Calculated properties

crystal & symmetry & case & functional & nearest-neighbor Sr-As distance (charge state 0) [Å] & Sr displacement from the ideal lattice site, charge state 0 [Å] & nearest-neighbor Sr-As distance (charge state -1) [Å] & Sr displacement from the ideal lattice site, charge state -1 [Å] \\
\hline
Ga7AlAs8 & F-43m & Sr on Al's site, an ordered alloy & r2SCAN & 2.80 & 0.84 & 2.85 & 0.84 \\